Calculated properties

crystal & symmetry & method & result \\
\hline
orthorhombic CaZn$_{2}$In & Pmma, orthorhombic & r²SCAN & crystallographic density D$_{x}$ 5.68 g/cm³; E$_{hull}$ (compound itself excluded from the hull) 32 meV/atom; cohesive energy (E$_{coh}$) 2.22 eV atom⁻¹; Fermi-level density of states 0.33 per eV per atom \\
double perovskite Sr$_{2}$CeIrO$_{6}$ & - & PBE & total magnetic moment per atom 0.10 μB per atom \\
tetragonal KAgH$_{2}$ & I4/mcm, tetragonal & r²SCAN & optical dielectric constant calculated with r2SCAN 4.55 \\
orthorhombic CNCl$_{3}$ & Pnma, orthorhombic & r2SCAN+rVV10 & total magnetic moment per atom 0.00 μB per atom \\
rhombohedral RbSbF$_{6}$ (rubidium hexafluoroantimonate) & R-3, rhombohedral & PBE & volume 18.5 Å³ per atom \\
half-Heusler VRuSb & F-43m, cubic & PBE & calculated direct gap E$_{g}$^dir 1.03 eV \\
Pd5Ga3 & Pbam & PBE & rigidity modulus 37 GPa; Young modulus 101 GPa \\
triclinic Cs$_{2}$PbO$_{2}$ & P-1, triclinic & GW (G0W0@HSE06) & calculated E$_{gap}$ 3.68 eV \\
orthorhombic LiCaAu & Pnma, orthorhombic & r²SCAN & ΔH$_{f}$ -0.63 eV atom⁻¹ \\
rhombohedral Co$_{3}$Al$_{3}$Cr$_{2}$O$_{12}$ & R-3, rhombohedral & r2SCAN+U & bulk modulus B$_{0}$ 238 GPa \\
NaIr2As2 & I4/mmm & r²SCAN & volume 19.8 Å³ per atom \\
cubic Ag$_{2}$Pt$_{2}$O$_{7}$ & Fd-3m, cubic & r²SCAN & ΔH$_{f}$ -0.41 eV atom⁻¹ \\
monoclinic Co$_{5}$Al$_{3}$O$_{12}$ & Pc, monoclinic & r2SCAN+U & crystallographic density D$_{x}$ 5.54 g/cm³; E$_{hull}$ (compound itself excluded from the hull) 30 meV/atom \\
MoP4 & C2/m & r²SCAN & crystallographic density D$_{x}$ 4.47 g/cm³; E$_{hull}$ (compound itself excluded from the hull) 63 meV/atom; cohesive energy (E$_{coh}$) 4.17 eV atom⁻¹; Fermi-level density of states 0.27 per eV per atom \\
Tl2MnVCl6 & Fm-3m & PBE & largest site-resolved magnetic moment 4.29 μ_B; spontaneous magnetization 0.00 T; min(E$_{non}$-FM) − E$_{FM}$ -16 meV per magnetic atom \\
RbGd2AsS2 & P-3m1 & PBE & ΔH$_{f}$ -1.75 eV atom⁻¹ \\